DFT results

Crystal; Case; Functional; Remark; ¹¹B nuclear quadrupole coupling eQV_zz/h [MHz]
zinc-blende boron nitride; Co_B defect, charge 0, spin 1, about Cs symmetry, nucleus: B with 4 N at 1.53 to 1.58 Å, 2.6 Å from the atom with the most spin, mean of 2 alike; DD-PBE0 on HSE06 geometries; the sign means little, as η is near 1; 0.22